First-principles data

Q: What does r²SCAN+rVV10 give for PtO2(NO2)(NO3) (space group P21/c)?
A: The volume is 12.0 Å³ per atom.